Calculated properties

[DFT-PBE] ordered Zr0.5Ti0.5Si2 [No. 22]: a-axis length = 4.971 angstrom, unit-cell edge length b = 8.514 angstrom, lattice constant c = 8.791 angstrom
[DFT-r2SCAN] CoPtSi2 (010) surface [No. 26], film thickness 17.7 Å: mean NN distance = 2.278 angstrom, film thickness (nucleus to nucleus) = 16.45 angstrom, minimum nearest-neighbour distance = 2.243 angstrom
[MACE-MPA-0 (machine-learned potential)] Na4RuIrO6 [No. 5]: VRH shear modulus G = 45.04 GPa, E_VRH = 115.4 GPa, ω_max(Γ) of the simulation cell = 473.8 cm^-1, enthalpy of mixing ΔH_mix from the C2/m end members Na2IrO3 and Na2RuO3 = -5.507 meV/atom, polycrystalline Poisson's ratio ν (Hill average) = 0.281, vL (polycrystal) = 5.122 km s⁻¹
[optB88-vdW] TaSnSe4 [No. 10]: N(E) within ~0.2 eV of EF = 0.444 states/eV per atom
[PET-OMat-S+D3(BJ) (machine-learned potential)] ordered Sc0.5In0.5N (11-20) surface [No. 156], film thickness 3.5 Å: γ_surf = 1.6 J m⁻²
[AM05] Zn5S2Se2Te [No. 119]: atomic volume = 23 Å³/atom
[EAM (force field)] Al3Ag [No. 221]: θD from elastic constants = 317.8 K
[DFT (LDA)] YGaInN3 [No. 8]: atomic volume = 14 Å³/atom
[DFT-PBEsol] GeC, 2D sheet: mean 2D Young's modulus = 144.5 N/m
[PBE+D3(BJ)] CdP2 [Pna21], neutral P vacancy (site 1 of 2), 24-atom cell, P-rich (remark: doubtful: it includes the strain energy of another functional's geometry): formation enthalpy = 2.3 eV
[RPBE] Cu2SnMoS6 [No. 146], neutral Cu vacancy defect (Vac_{Cu}) (3-fold site), 30-atom supercell, referenced to the pure elements (remark: doubtful: it includes the strain energy of another functional's geometry): formation enthalpy = 0.9 eV
[DFT-PBE] wurtzite SnC, -0.75% biaxial strain in the (0001) plane: a-axis length = 3.564 angstrom, lattice constant c = 5.894 angstrom
[DFT (LDA)] VSb2 (101) surface [No. 140], film thickness 10.5 Å: N(E) within ~0.2 eV of EF = 0.768 states/eV per atom
[DFT-PBEsol] ordered Hf0.5Zr0.5O2 (001) surface [No. 4], film thickness 5.2 Å: mean NN distance = 1.976 angstrom, film thickness (nucleus to nucleus) = 4.541 angstrom, minimum nearest-neighbour distance = 1.916 angstrom
[DFT-PBE] BeCdSSe [No. 160]: computed band-gap energy = 2.0 eV
[DFT-r2SCAN] orthorhombic RuB2 (100) surface, film thickness 7.1 Å: γ_surf = 2.7 J m⁻²